Compound	Symmetry	Functional	Mean atomic volume [Å³ per atom]
Hf4Zr2Sn3N4	P-6m2	DFT (r2SCAN)	16
Pd2Ag5Au5	C2/m	DFT (r2SCAN)	17
Li4Mn2V3Sb3O16	Cm	r2SCAN+U	11
CsTi6Ru8Os8Al8As2	P4/mmm	DFT (r2SCAN)	16